First-principles data

a Si dangling bond (backed by three C) with As in place of the Si near the interface of nitrided SiO2 on the polar faces of 4H-SiC, 0.7 Å into the 4H-SiC from interface 1, the Si face, (0001), of 4H-SiC against nitrided SiO2 by HISS (remark: one site in one model; one charge is only metastable; the same calculation in HSE06 missed its lab check) => transition level above valence band of 4H-SiC (+2/+1) -0.37 eV